bare C54 TiSi2(001) surface, reaction Hf(OiPr)4 → C12H27HfO4* + H* (by C-H scission; Hf(OiPr)4 = tetraisopropoxohafnium), lateral cell area: 1.57 nm² by rev-vdW-DF2//r²SCAN+rVV10 (remark: r2SCAN+rVV10 missed its lab check on barriers; the slab has a lower form) -> apparent activation energy relative to the separated reactants -2.77 eV